DFT results

formula & system & functional & remark & result \\
\hline
4H-SiC (P63mc) with Al on 1.56% of the Si sites (7.6×10²⁰ cm⁻³) & periodic array of neutral dopants, site beside 4 C (hexagonal), at the undoped r2SCAN lattice, site symmetry 3m, no spin-orbit coupling & HSE06 on r2SCAN geometries & not checked against measurements; another form is close in energy, and other methods may prefer it & free-hole density normalized to the dopant density (p/N_dop) 1 \\
SiGe (space group F-43m) doped with 8.7×10²⁰ cm⁻³ Al occupying 3.7% of the Ge sublattice & ordered alloy, periodic dopants in charge state q = 0, undoped lattice parameters from r2SCAN, w/o SOC & TASK on r2SCAN geometries & not checked against measurements & free-hole density normalized to the dopant density (p/N_dop) 1 \\
SiGe (space group F-43m) doped with 7.3×10²⁰ cm⁻³ Tl occupying 3.12% of the Si sublattice & ordered alloy, periodic dopants in charge state q = 0, undoped lattice parameters from r2SCAN, w/o SOC & TASK on r2SCAN geometries & not checked against measurements & free-hole density normalized to the dopant density (p/N_dop) 1 \\
SiGe (space group F-43m) doped with 8.7×10²⁰ cm⁻³ Ga occupying 3.7% of the Si sublattice & ordered alloy, periodic dopants in charge state q = 0, undoped lattice parameters from r2SCAN, w/o SOC & LAK on r2SCAN geometries & not checked against measurements & free-hole density normalized to the dopant density (p/N_dop) 1 \\
2H-WSe2 (P63/mmc) with 12.5% of the W atoms replaced by Nb (2.0×10²¹ cm⁻³) & bulk layered structure, periodically repeated neutral impurities, r2SCAN+rVV10 lattice of the pure host, spin-orbit coupling not included & HSE06 on r2SCAN+rVV10 geometries & not checked against measurements & free-hole density normalized to the dopant density (p/N_dop) 1; calculated undoped host band gap 1.496 eV \\
GaAs (space group F-43m) doped with 6.9×10²⁰ cm⁻³ C occupying 3.12% of the As sublattice & periodic charge-neutral doping, pristine r2SCAN lattice constants, SOC not included & TASK on r2SCAN geometries & not checked against measurements & free-hole density normalized to the dopant density (p/N_dop) 1 \\
SiGe (space group F-43m) doped with 2.2×10²⁰ cm⁻³ In occupying 0.926% of the Ge sublattice & ordered alloy, periodic dopants in charge state q = 0, undoped lattice parameters from r2SCAN, w/o SOC & DFT (r2SCAN) & not checked against measurements & free-hole density normalized to the dopant density (p/N_dop) 1 \\
2H-WSe2 (P63/mmc) with Nb on 2% of the W sites (3.2×10²⁰ cm⁻³) & bulk layered crystal, periodic array of neutral dopants, at the undoped r2SCAN+rVV10 lattice, no spin-orbit coupling & r2SCAN on r2SCAN+rVV10 geometries & not checked against measurements & free-hole density normalized to the dopant density (p/N_dop) 1 \\
P-4m2 Si3Ge doped with 1.5×10²¹ cm⁻³ Ga (12.5% of the Ge sites) & ordered alloy, periodic dopants in charge state q = 0, undoped lattice parameters from r2SCAN, w/o SOC & HSE06 on r2SCAN geometries & not checked against measurements & free-hole density normalized to the dopant density (p/N_dop) 1; calculated undoped host band gap 0.905 eV \\
SiGe (space group F-43m) doped with 7.3×10²⁰ cm⁻³ Al occupying 3.12% of the Si sublattice & ordered alloy, periodic dopants in charge state q = 0, undoped lattice parameters from r2SCAN, w/o SOC & DFT (r2SCAN) & not checked against measurements & free-hole density normalized to the dopant density (p/N_dop) 1 \\
3C-SiC (F-43m) at a substitutional B doping level of 4.5×10²⁰/cm³ (0.926% of Si sites) & periodic charge-neutral doping, pristine r2SCAN lattice constants, SOC not included & DFT (r2SCAN) & not checked against measurements & free-hole density normalized to the dopant density (p/N_dop) 1 \\
GaN (P63mc) with Mg on 2.78% of the Ga sites (1.2×10²¹ cm⁻³) & periodic array of neutral dopants, at the undoped r2SCAN lattice, no spin-orbit coupling & HSE06 on r2SCAN geometries & not checked against measurements & free-hole density normalized to the dopant density (p/N_dop) 1; calculated undoped host band gap 3.199 eV \\
InAs (space group F-43m) doped with 2.8×10²⁰ cm⁻³ C occupying 1.56% of the As sublattice & ordered neutral dopants, r2SCAN+rVV10 lattice parameters of the pristine host, spin-orbit coupling neglected & DFT (r2SCAN) & not checked against measurements & free-hole density normalized to the dopant density (p/N_dop) 1 \\
2H-MoSe2 (P63/mmc) with 12.5% of the Mo atoms replaced by Nb (2.0×10²¹ cm⁻³) & bulk layered structure, periodically repeated neutral impurities, r2SCAN+rVV10 lattice of the pure host, spin-orbit coupling not included & LAK on r2SCAN+rVV10 geometries & not checked against measurements & free-hole density normalized to the dopant density (p/N_dop) 1 \\
0.781 at.% Ga-substituted Ge (Fd-3m, impurity density 3.4×10²⁰ cm⁻³) & non-SOC calculation, ordered array of neutral impurities, host at its undoped r2SCAN lattice constants, conduction band edge defined at L & DFT (r2SCAN) & not checked against measurements & free-hole density normalized to the dopant density (p/N_dop) 1 \\
heavily gallium-doped silicon (Fd-3m, 3.12% of sites substituted, 1.5×10²¹ cm⁻³) & periodic charge-neutral doping, pristine r2SCAN lattice constants, SOC not included & HSE06 on r2SCAN geometries & not checked against measurements & free-hole density normalized to the dopant density (p/N_dop) 1; calculated undoped host band gap 1.142 eV \\
SiGe (space group F-43m) doped with 2.2×10²⁰ cm⁻³ Al occupying 0.926% of the Ge sublattice & ordered alloy, periodic dopants in charge state q = 0, undoped lattice parameters from r2SCAN, w/o SOC & LAK on r2SCAN geometries & not checked against measurements & free-hole density normalized to the dopant density (p/N_dop) 1 \\
hexagonal 2H-WS2 (P63/mmc) with S sites 1.56% occupied by As (5.7×10²⁰ dopants/cm³) & bulk layered structure, periodically repeated neutral impurities, r2SCAN+rVV10 lattice of the pure host, spin-orbit coupling not included & r2SCAN on r2SCAN+rVV10 geometries & not checked against measurements & free-hole density normalized to the dopant density (p/N_dop) 1 \\
4H-SiC (space group P6₃mc) in which Al replaces 2.78% of the Si atoms (1.3×10²¹ cm⁻³) & periodically repeated neutral dopants, h site coordinated by 4 C, r2SCAN lattice constants of the pristine host, site symmetry 3m, no SOC & TASK on r2SCAN geometries & not checked against measurements; another form is close in energy, and other methods may prefer it & free-hole density normalized to the dopant density (p/N_dop) 1 \\
Be-doped GaN (P63mc, 6.25% of Ga sites substituted, 2.7×10²¹ cm⁻³) & periodic charge-neutral doping, pristine r2SCAN lattice constants, SOC not included & TASK on r2SCAN geometries & not checked against measurements & free-hole density normalized to the dopant density (p/N_dop) 1 \\
1.85 at.% In-substituted Ge (Fd-3m, impurity density 8.1×10²⁰ cm⁻³) & non-SOC calculation, ordered array of neutral impurities, host at its undoped r2SCAN lattice constants, conduction band edge defined at L & DFT (r2SCAN) & not checked against measurements & free-hole density normalized to the dopant density (p/N_dop) 1 \\
InP (F-43m) with Si on 3.12% of the P sites (6.1×10²⁰ cm⁻³) & periodic array of neutral dopants, at the undoped r2SCAN+rVV10 lattice, no spin-orbit coupling & HSE06 on r2SCAN geometries & not checked against measurements & free-hole density normalized to the dopant density (p/N_dop) 1; calculated undoped host band gap 1.393 eV \\
2H-MoS2 (P63/mmc) with Nb on 4.17% of the Mo sites (7.7×10²⁰ cm⁻³) & bulk layered crystal, periodic array of neutral dopants, at the undoped r2SCAN+rVV10 lattice, no spin-orbit coupling & r2SCAN on r2SCAN+rVV10 geometries & not checked against measurements & free-hole density normalized to the dopant density (p/N_dop) 1 \\
GaAs (space group F-43m) doped with 8.1×10²⁰ cm⁻³ Mg occupying 3.7% of the Ga sublattice & periodic charge-neutral doping, pristine r2SCAN lattice constants, SOC not included & DFT (r2SCAN) & not checked against measurements & free-hole density normalized to the dopant density (p/N_dop) 1 \\